First-principles data

| crystal | space group | method | ordinary refractive index | refractive index nc (E ∥ c) |
|---|---|---|---|---|
| C₆H₄MoN₆O₈Zn₂ | I4̄2m, No. 121 | r2SCAN and r2SCAN+rVV10 | 1.525 | 1.602 |